| Formula | Space group | System | Method | Remark | Result |
|---|---|---|---|---|---|
| tetragonal ordered Cd₀.₂Zn₀.₈Te | #82 | (100) face, slab thickness = 4.9 Å | DFT (PBEsol) | - | ionization energy 5.3 eV |
| H2Cd2O3 | - | neutral O vacancy (6-fold site) in a sheet, 28-atom cell | r²SCAN+D4 | - | electron affinity χ 1.5 eV |
| monoclinic Zr₂Hf₃S₈Te₂ | #8 | - | vdW-DF-C09 | - | average DOS within approximately ±0.4 eV of the Fermi level 0.165 states/eV per atom |
| orthorhombic CoHf₂Ge₂ | #65 | Fe-on-Co substitution, substitution level 1/6 | HSE06 hybrid DFT | - | average DOS within approximately ±0.4 eV of the Fermi level 0.221 states/eV per atom; spin polarisation near the Fermi level 14.11 %; total spin magnetic moment of the cell 11.46 μB; largest local magnetic moment (spin contribution) 2.788 μB |
| monoclinic PbHfSr₂O₆ | #14 | - | TPSS | doubtful: it includes the strain energy of another functional's geometry | formation energy -2.6 eV atom⁻¹ |
| monoclinic CoRh₂Ir₈ | #12 | (001) face, slab thickness = 11.6 Å | BLYP | - | average DOS within approximately ±0.2 eV of the Fermi level 1.351 states/eV per atom; spin polarisation near the Fermi level 2.98 %; largest local magnetic moment (spin contribution) 1.245 μB |
| tetragonal Bi₂SnZn | #122 | Sc-on-Sn substitution, substitution level 1/8 | r2SCAN meta-GGA | - | average DOS within approximately ±0.4 eV of the Fermi level 0.212 states/eV per atom |
| orthorhombic Pd₁₃Mo₃ | #38 | Pt-on-Pd substitution (site 1 of 7), substitution level 1/26 | r2SCAN meta-GGA | - | substitution energy -0.3 eV |
| monoclinic VNb₄C₅ | #12 | S-on-C substitution (next to 4 Nb and 2 V), substitution level 1/15 | r2SCAN meta-GGA | - | average DOS within approximately ±0.4 eV of the Fermi level 0.401 states/eV per atom |
| Na4InBr5 | I4/m | (100) surface, 14.4 Å film | N12 | - | ionization energy 4.1 eV |
| Sc4BiSe3 | Pmmm | neutral Se vacancy (site 1 of 2), 32-atom cell, from the pure elements | MACE-MPA-0 (machine-learned potential) | - | ΔE_f 3.8 eV |
| TaNiAl2 | - | (110) film, about 8 Å thick (on the ordered crystal's own axes), with Ti for the outermost Al | optB88-vdW | - | average DOS within approximately ±0.2 eV of the Fermi level 0.894 states/eV per atom |
| monoclinic GaNi₂La₂ | #15 | - | r2SCAN meta-GGA | - | V/N 20 Å³/atom |
| tetragonal Pd₂PtHf | #123 | neutral missing Hf atom, supercell size: 32 atoms, reference: pure elements | r2SCAN meta-GGA | - | ΔE_f 4.0 eV |
| monoclinic AlGa₃N₃P | #6 | neutral missing Ga atom (site 1 of 3), supercell size: 32 atoms, reference: pure elements | r²SCAN+rVV10 | - | ΔE_f 4.2 eV |
| hexagonal SnCuLa₃Se₇ | #173 | Bi-on-Se substitution (site 1 of 3), substitution level 1/14 | r2SCAN meta-GGA | - | total spin magnetic moment of the cell 1 μB; largest local magnetic moment (spin contribution) 0.275 μB |